First-principles data

PtSr2TeO6 [C2/m] by DFT (PBEsol) (remark: without LO-TO splitting) => highest phonon wavenumber at q = 0 (without LO–TO splitting) 698 1/cm
ThOHI [R-3m] by DFT-LDA (remark: without LO-TO splitting) => highest phonon wavenumber at q = 0 (without LO–TO splitting) 1266 1/cm
NbBrCl [P3m1] by HSE06+D3(BJ) (remark: doubtful: the cells may be in different spin or electronic states, so their differences needn't come from the stated change; without LO-TO splitting) => highest phonon wavenumber at q = 0 (without LO–TO splitting) 324 1/cm
Au2MgS4 [I41/a] by r2SCAN meta-GGA (remark: without LO-TO splitting) => highest phonon wavenumber at q = 0 (without LO–TO splitting) 377 1/cm